We ran LDA on the (10-10) surface of Hf3RhCo2Al3 in P-62m (5.9 Å film) (remark: doubtful: it includes the strain energy of another functional's geometry) and found that its surface energy per unit area is 2.45 J/m².
When Ga substituting for Cu in Ca2CuO3 in Immm (1 in 5) is calculated with vdW-DF3-opt1, the mean density of states in a window of roughly ±0.4 eV centred on EF is 0.155 states/eV per atom.
When Mg-site Ag (Ag(Mg)) in Cu2 Mg2 Sn2 Sr1 in R-3m, #166 (1 of 8 replaced) is calculated with LDA, the mean density of states in a window of roughly ±0.4 eV centred on EF is 0.234 states/eV per atom.
When the Cu2 La3 Sn2 (100) surface in Immm, #71 (6.6 Å thin film) is calculated with PBEsol, the calculated Eg is 0.00 eV.
When Ga2 N2 O1 S1 Zn2 in Pm, #6 is calculated with PBEsol+D3(BJ) (remark: doubtful: it includes the strain energy of another functional's geometry), the formation enthalpy is -0.70 eV per atom.
When the (100) surface of Sr2Ti2Bi2OF2 in I4/mmm (4.1 Å film) is calculated with r2SCAN, the surface energy per unit area is 0.81 J/m².
We ran PBEsol on the (110) surface of TaMnFeSn in F-43m (6.4 Å film) (remark: doubtful) and found that its WF is 4.55 eV.
When a sheet of TiSn4S8Se2 in C2/m (1 layer) is calculated with LDA, the ionisation energy is 6.32 eV.